First-principles data

crystal; symmetry; case; method; result
CaRuRhP2; I-4m2; 99Ru Mössbauer spectrum; DFT (r2SCAN); "Ru Mössbauer isomer shift with respect to ruthenium metal -0.48 mm/s; Ru quadrupole interaction eQV_zz -0.18 mm/s; principal component of the electric field gradient at the ruthenium site -2.30 ×10²¹ V/m²; Ru-site field-gradient asymmetry parameter 0.00"
triclinic C12H10N6; P-1; -; r2SCAN+rVV10; "electron mass 24° off the [01−1] direction 0.90 m0; electron mass 12° off the [1−1−1] direction 3.6 m0"
Ce2PH2I; P-3m1; -; DFT (r2SCAN); "ab-plane effective electron mass 0.98 m0; electron effective mass along c 0.47 m0"
orthorhombic AcIBr2; Cmcm; -; hybrid DFT (HSE06); "theoretical direct band gap 4.01 eV; theoretical band gap including spin-orbit coupling 3.55 eV; theoretical min. direct gap (incl. SOC) 3.91 eV"
K4Sc3GaO8; R-3m; -; hybrid DFT (HSE06); theoretical band gap including spin-orbit coupling 4.94 eV
CsRb2BO3; Pmmn; -; r2SCAN shifted to the HSE06 gap; "photon energy hν at the 1 per micron onset of direct absorption 4.86 eV; theoretical absorption threshold measured from the band-gap energy 0.88 eV; photon energy hν at the 10 per micron onset of direct absorption 5.52 eV; 589 nm absorption coefficient due to k-conserving transitions 0.00 per μm; ideal solar cell efficiency η (thickness L = 0.5 μm, direct absorption) 0.0 %"
orthorhombic La3Ag9Au2; Immm; -; DFT (r2SCAN); "optical reflectivity R at 450 nm 48 %; optical reflectivity R at 550 nm 60 %; optical reflectivity R at 633 nm 64 %; optical reflectivity R at 650 nm 64 %"
triclinic C14H28N2O6; P-1; -; r2SCAN+rVV10; ΔHf -0.38 eV per atom